Computed values

triclinic Hg3Zn4Te7 (P1, triclinic), In on the Zn site (site 2 of 4), 1/8 substitution by AM05 (remark: doubtful: it includes the strain energy of another functional's geometry) => substitution energy 0.7 eV
orthorhombic Ag2Cu7 (Immm, orthorhombic), (110)-oriented surface, 8.4 Å thick layer by r2SCAN+SOC (remark: doubtful: it includes the strain energy of another functional's geometry) => specific surface energy 1.3 J/m²
Hf2NiSi3 (Fmmm), neutral Ni vacancy, 36-atom cell, from the pure elements by r²SCAN => formation energy 1.3 eV
half-Heusler TiRhSb, (110)-oriented surface, 10.7 Å thick layer by r²SCAN => VBM depth below vacuum 4.3 eV
SrPt2CuGa (I-4m2) by rev-vdW-DF2 => density of states within about 0.4 eV of the Fermi energy 0.435 states/eV per atom
trigonal Ag3Cu2Al3 (P3m1, trigonal), (11-20)-oriented surface, 4.3 Å thick layer by PET-MAD-S 1.6 (machine-learned potential) => specific surface energy 1.2 J/m²
tetragonal SrCrF4 (I4/mcm, tetragonal), neutral F vacancy, cell size N_atoms = 24 by HSE => calculated widest gap in the density of states around EF 1.790 eV, calculated energy separation between the highest filled and lowest empty states 1.790 eV, M_tot per cell 17 μB, largest local magnetic moment (spin contribution) 3.522 μB
GaAl3As2Sb2 (P3m1), Cd substituting for Ga, 1 in 4 by HSE (remark: doubtful: it includes the strain energy of another functional's geometry) => substitution energy 0.8 eV
tetragonal WPd9Zn2 (P4/mmm, tetragonal), In on the Pd site (site 2 of 4), 1/36 substitution by GGA-PBEsol (remark: doubtful) => substitution energy -1.3 eV
trigonal TlCdSbCl6 (P312, trigonal), neutral H interstitial, cell size N_atoms = 27 by DSH (remark: doubtful) => calculated widest gap in the density of states around EF 3.077 eV
hexagonal Fe3In (P63/mmc, hexagonal), (0001)-oriented surface, 8.4 Å thick layer by GGA-PBEsol => specific surface energy 1.9 J/m²
CrAl12 (Im-3), (001) surface, 11.2 Å film by HSE (remark: doubtful: it includes the strain energy of another functional's geometry) => specific surface energy 1.3 J/m²
monoclinic In2Ga3As3Sb2 (Cm, monoclinic), (010)-oriented surface, 8.5 Å thick layer by HSE => VBM depth below vacuum 5.1 eV
tetragonal Fe2Ir3Zn (P4/mmm, tetragonal) by HSE (remark: doubtful: it includes the strain energy of another functional's geometry) => formation energy -0.1 eV atom⁻¹
tetragonal RbNaMg2P2 (P4mm, tetragonal), neutral Na vacancy, cell size N_atoms = 24 by r²SCAN => average nearest-neighbor outward relaxation at the defect site -0.008 Å, maximum change in position of a host atom 0.086 Å
tetragonal FrLiHgSe2 (I-4m2, tetragonal), (100)-oriented surface, 6.6 Å thick layer by HSE => VBM depth below vacuum 4.9 eV